DFT results

Q: What does r2SCAN + SOC give for p-type carriers in monoclinic BaSF (space group #12)?
A: The thermopower at 300 K for a doping level of 1e+18 cm⁻³ is 743 μV/K, the thermopower at 300 K for a doping level of 1e+19 cm⁻³ is 544 μV/K, the thermopower at 300 K for a doping level of 1e+20 cm⁻³ is 346 μV/K and the thermopower at 300 K for a doping level of 1e+21 cm⁻³ is 144 μV/K.

Task: estimate the r2SCAN result for monoclinic Nb$_{2}$TiO$_{7}$ (space group #8).
Answer: highest frozen-ion linear electro-optic coefficient 1.18 pm/V

Task: estimate the r2SCAN result for SrTb2O4 (space group Pnma) (at 300 K).
Answer: median free path ℓ of the phonons that carry heat 24 nm, median group speed of heat-conducting phonon modes 2.6 km/s and median lifetime of heat-carrying phonons 8.1 ps

Task: estimate the r2SCAN result for orthorhombic Ga$_{2}$YLaO$_{6}$ (space group #26).
Answer: low-frequency dielectric constant 22